DFT results

- MnPo2O6 [P21/c]: r²SCAN+U mean Bader effective charge Q$_B$ of Mn 1.99 e, mean Bader effective charge Q$_B$ of Po 2.43 e, mean Bader effective charge Q$_B$ of O -1.14 e
- Al$_2$CuLaNi [P4/nmm]: r2SCAN mean Bader effective charge Q$_B$ of La 1.46 e, mean Bader effective charge Q$_B$ of Ni -2.25 e, mean Bader effective charge Q$_B$ of Cu -1.29 e, mean Bader effective charge Q$_B$ of Al 1.04 e
- AlRhY$_2$ [P2$_1$/m]: r2SCAN mean Bader effective charge Q$_B$ of Y 1.51 e, mean Bader effective charge Q$_B$ of Rh -2.59 e, mean Bader effective charge Q$_B$ of Al -0.42 e
- KAuGeS3 [P21/c]: r²SCAN+rVV10 mean Bader effective charge Q$_B$ of K 0.84 e, mean Bader effective charge Q$_B$ of Au 0.06 e, mean Bader effective charge Q$_B$ of Ge 1.40 e, mean Bader effective charge Q$_B$ of S -0.77 e
- CuMg$_3$O$_4$ [Pm$\bar{3}$m]: r2SCAN mean Bader effective charge Q$_B$ of Cu 1.07 e, mean Bader effective charge Q$_B$ of Mg 1.75 e, mean Bader effective charge Q$_B$ of O -1.58 e
- GeIr$_3$Sc$_2$ [R$\bar{3}$m]: r2SCAN mean Bader effective charge Q$_B$ of Sc 1.64 e, mean Bader effective charge Q$_B$ of Ir -1.19 e, mean Bader effective charge Q$_B$ of Ge 0.31 e
- La3Ru2Pd2Ge4 [Immm]: r2SCAN mean Bader effective charge Q$_B$ of La 1.60 e, mean Bader effective charge Q$_B$ of Ru -0.63 e, mean Bader effective charge Q$_B$ of Pd -0.93 e, mean Bader effective charge Q$_B$ of Ge -0.42 e
- Ag$_5$Br$_8$Cu [I$\bar{4}$]: r²SCAN+U+rVV10 mean Bader effective charge Q$_B$ of Ag 0.57 e, mean Bader effective charge Q$_B$ of Cu 0.71 e, mean Bader effective charge Q$_B$ of Br -0.45 e
- FLaO$_3$Se [P$\bar{1}$]: r2SCAN mean Bader effective charge Q$_B$ of La 2.32 e, mean Bader effective charge Q$_B$ of Se 2.09 e, mean Bader effective charge Q$_B$ of O -1.20 e, mean Bader effective charge Q$_B$ of F -0.80 e
- NH4CH2O2N [Ibam]: r²SCAN+rVV10 mean Bader effective charge Q$_B$ of C 2.20 e, mean Bader effective charge Q$_B$ of H 0.50 e, mean Bader effective charge Q$_B$ of O -1.31 e, mean Bader effective charge Q$_B$ of N -1.28 e
- Ag$_8$Mg$_3$ [C2/m]: r2SCAN mean Bader effective charge Q$_B$ of Mg 1.56 e, mean Bader effective charge Q$_B$ of Ag -0.59 e
- perovskite GdO$_3$V: r²SCAN+U mean Bader effective charge Q$_B$ of Gd 2.15 e, mean Bader effective charge Q$_B$ of V 1.92 e, mean Bader effective charge Q$_B$ of O -1.36 e